{"compound": "Na2TaNbO6", "space_group": "P4/m", "method": "r2SCAN0", "remark": "doubtful: it includes the strain energy of another functional's geometry", "ΔH_mix relative to NaTaO₃ (P4/mbm) and NaNbO₃ (P4/mbm) [meV atom⁻¹]": 0.212}